- wurtzite GaN (P63mc), N on Ga's site, charge 0, C3v symmetry, local vibrational mode: the highest of 4 found about its light atoms: DFT (r2SCAN) (remark: the structure may be metastable in r2SCAN; further local modes may be missing; may depend on the cell's size and k-points; may lie within the host's longitudinal optical band) harmonic wavenumber 761 cm-1, harmonic wavenumber (¹⁵N in place of ¹⁴N at the defect's N) 755 cm-1